First-principles data

YZrFe6B4 (Pmmm); r2SCAN; elongation of the equilibrium shape: 1.28; flatness of the equilibrium shape: 1.07; share of the equilibrium shape on its main form of face: 31 %; mean surface energy of the equilibrium shape: 2.13 J/m²; formation energy of a 5 nm particle: -0.068 eV per atom; sphericity of the equilibrium shape: 0.93
calcium beryllium zinc phosphide (Ca2BeZn3P4) (P-3m1); r2SCAN; shear modulus: 53 GPa; Young's modulus: 129 GPa
Sr3Y2Mo3O6N6 (I4132), no spin; r2SCAN; volume: 15 Å³ per atom
Li2LuBiTe4 (P2/m), (10-1) surface; r²SCAN+rVV10; surface energy: 0.4 J/m²
lead cadmium sulfide (Pb2CdS3) (Pnma); r²SCAN+rVV10; theoretical least direct gap: 1.66 eV
V-Mn-Fe compound V9Mn8Fe2 (I4/mmm), (101)-oriented surface; r2SCAN; surface energy: 2.4 J/m²
Rb2Sr3Si4Te4O24 (R-3); r²SCAN+rVV10; volume: 13 Å³ per atom
strontium niobium oxide (SrNb3O6) (P-6); r2SCAN (remark: the magnetic order is undecided); largest atomic moment: 0.08 μB; magnetisation: 0.02 T; size of the spin polarisation at Fermi level: 24 %